Computed values

formula  case  functional  remark  mean cation Bader charge in cation layer 1 (counted from the surface, mean of both faces) [e]  mean cation Bader charge in cation layer 2 (counted from the surface, mean of both faces) [e]  mean cation Bader charge in cation layer 3 (counted from the surface, mean of both faces) [e]
a free-standing (010) film of 6 cation layers cut from polar orthorhombic (Pmn21) HfO2  indexed on a 3.4 × 5.1 × 3.8 Å cell, bare  r²SCAN+rVV10  not checked against measurements  2.60  2.65  2.66